Computed values

amorphous InGaZnO₄ with a low mass density of 5.24 g cm⁻³, O atom (bonded to 1 In, 2 Ga and 1 Zn; 3.46 Å from the defect) at interstitial H (charge -1; as H on metal; nearest metals Ga at 1.6 Å, Zn at 1.7 Å, In at 3.3 Å, Ga at 3.4 Å and In at 3.4 Å) / LAK on r2SCAN geometries (remark: such values missed their lab check; a learned potential made the glass; usually not the lowest form at this charge) / nuclear quadrupole coupling constant C_Q of ¹⁷O: -2.66 MHz